{"compound": "tetragonal HoO₂PrTe", "space_group": "I4mm, #107", "method": "r²SCAN", "remark": "4f levels left out", "computed bandgap energy [eV]": 1.77}
{"compound": "orthorhombic CdLi₃Sb₃Zn₂", "space_group": "Imm2, #44", "method": "r²SCAN", "computed bandgap energy [eV]": 1.02}
{"compound": "tetragonal CaGeNNi", "space_group": "P4/nmm, #129", "method": "r²SCAN", "computed bandgap energy [eV]": 0.00}
{"compound": "tetragonal Al₆TaV", "space_group": "P4/mmm, #123", "method": "r²SCAN", "computed bandgap energy [eV]": 0.00}
{"compound": "orthorhombic FO₂RbSe", "space_group": "Cmc2₁, #36", "method": "HSE06", "computed bandgap energy [eV]": 4.23}
{"compound": "tetragonal Al₂CuRh", "space_group": "P4/mmm, #123", "method": "r²SCAN", "computed bandgap energy [eV]": 0.00}
{"compound": "Mg2CdF6", "space_group": "P-31m", "method": "HSE06", "computed bandgap energy [eV]": 7.26}
{"compound": "cubic ordered Mg₀.₅Zn₀.₅Ag", "space_group": "Fm3̄m, #225", "method": "r²SCAN", "computed bandgap energy [eV]": 0.00}